DFT results

LDA predicts that the 8-formula-unit BaTiO$_3$ perovskite supercell with 5 Zr substituted for Ti (one quasi-random cell, stress-free, space group Pm, pseudocubic axes a ≤ b ≤ c, single domain at 0 K and fixed strain) (remark: the same calculation in r2SCAN+rVV10 missed its lab check; functionals give different space groups; the cell is polar, so this may be a frozen ferroelectric's response) has a lowest principal value of the static dielectric constant κ of 57.8, a principal static dielectric constant ε$_2$ (ε$_1$ ≤ ε$_2$ ≤ ε$_3$) of 64.4 and a largest principal component of the total (electronic + ionic) static dielectric tensor of 83.1.
PW6B95-D3(BJ)//ωB97X-D3(BJ) gives NbBr$_5$ + AlH$_3$ → NbHBr$_4$ + AlH$_2$Br (gas-phase ligand exchange) (remark: not checked against measurements) a 298 K enthalpy of the transition structure for elementary step 2 of 2 on the singlet PES relative to infinitely separated reactants of -116.7 kJ mol⁻¹.
PBE0-D3(BJ) predicts that the gas-phase reaction SbMe2(NEtMe) → SbMe2 + NEtMe (remark: not checked against measurements) has an enthalpy of bond dissociation at 298 K of 207.8 kJ mol⁻¹ and a reaction entropy ΔS$_r$ (298 K, 1 bar) of 189 J/(mol K).
HSE06 on r²SCAN+rVV10 geometries predicts that w-GaN with a 180° domain wall on (21$\bar{3}$0) (IDB*-type boundary kinked every 2½ cells, advancing by displacement of its kinks, biaxially strained by +5% in the plane normal to the polar axis) (remark: not checked against measurements; small changes of the gap are unreliable) has a calculated energy gap (of a single domain, on the supercell's k-mesh) of 2.51 eV, a calculated energy gap (with the walls, on the supercell's k-mesh) of 2.48 eV, a valence band maximum relative to that of a single domain of 0.02 eV and an E$_c$ − E$_c$(single domain) of 0.00 eV.
r²SCAN-D4//ωB97X-D3(BJ) gives the gas-phase dissociative electron attachment e⁻ + Nb(NtBu)(NEt2)2 → Nb(NtBu)(NEt2)⁻ + NEt2 (remark: not checked against measurements; a ground state's spin is unsure) a reaction threshold energy from thermochemistry at 0 K of 3.07 eV.
r²SCAN+rVV10 predicts that one Y atom on free-standing graphene with a divacancy whose 4 rim atoms are replaced by O (remark: not checked against measurements; a trap on the path costs more to leave; leaving the opening costs more) has a cross-layer diffusion barrier starting at the landing site of 1.06 eV.
harmonic transition-state theory on optB88-vdW//rev-vdW-DF2 predicts that the reaction Ir(cod)* → Ir* + cod* on Ir(111) (cod: 1,5-cyclooctadiene) (remark: the same calculation in rev-vdW-DF2 missed its lab check on barriers; only an estimate, as no saddle converged) has a log10(k$_f$/s⁻¹) at 200 °C of -11.3, a log10(k$_f$/s⁻¹) at 300 °C of -6.9, a log10(k$_f$/s⁻¹) at 400 °C of -3.7 and a common logarithm of the rate constant of the back reaction in s⁻¹ per site, at 300 °C and unit coverages of 6.3.
r²SCAN+rVV10//rev-vdW-DF2 predicts that the reaction TiCpCl3(g) + Si2Cl6(g) + 7 H2(g) → TiSi2(s) + 5/2 C2H4(g) + 9 HCl(g) (remark: this method missed its lab check, putting depositions too far uphill) has a reaction energy from total electronic energies of 7.85 eV, a reaction Gibbs energy at 200 °C with all gaseous species at partial pressures of 1 bar of 5.95 eV, a reaction Gibbs energy at 300 °C with all gaseous species at partial pressures of 1 bar of 5.50 eV and a reaction Gibbs energy at 400 °C with all gaseous species at partial pressures of 1 bar of 5.06 eV.
ωB97M-V//ωB97X-D3(BJ) predicts that the gas-phase dissociative ionization e⁻ + AlMe3(CO) → AlMe3 + CO⁺ + 2 e⁻ (remark: not checked against measurements) has a reaction threshold energy from thermochemistry at 0 K of 14.48 eV.
CCSD(T)//ωB97X-D3(BJ) gives the gas-phase dissociative ionization e⁻ + MoH2Cl2 → MoHCl2⁺ + H + 2 e⁻ (remark: not checked against measurements) a reaction threshold energy from thermochemistry at 0 K of 11.23 eV.
harmonic transition-state theory on RPBE//rev-vdW-DF2 predicts that the dissociation of adsorbed WOBr into adsorbed WBr and O on W(110) (remark: further bonds break past the saddle) has a log10(k$_f$/s⁻¹) at 200 °C of -1.2, a log10(k$_f$/s⁻¹) at 300 °C of 1.2, a log10(k$_f$/s⁻¹) at 400 °C of 2.9 and a common logarithm of the rate constant of the back reaction in s⁻¹ per site, at 300 °C and unit coverages of 0.8.
r²SCAN+rVV10 predicts that antipolar orthorhombic HfO$_2$ (Pbca) with 12.5% of the cations replaced by Sc and 6.25% of the anions by F (fully relaxed Hf$_{28}$Sc$_4$O$_{60}$F$_4$ supercell, one special quasi-random structure) has an average Bader charge per Sc atom of 2.14 e, an average Bader charge per Hf atom of 2.73 e, an average Bader charge per O atom of -1.36 e and an average Bader charge per F atom of -0.82 e.